At the HSEsol level, Sn on Hf's site in monoclinic HfO2 in P21/c (in its lowest form at each charge) (remark: not checked against measurements) shows a relaxation volume (charge -2, Fermi level at the valence band top) of 17.3 Å³, a relaxation volume (charge -2, Fermi level at the conduction band bottom) of 13.7 Å³, a slope of the formation energy with tensile biaxial strain in the (001) plane (charge -2, Fermi level at the valence band top) of -273 meV/% and a slope of the formation energy with tensile strain under uniaxial stress along [100] (charge -2, Fermi level at the valence band top) of -183 meV/%.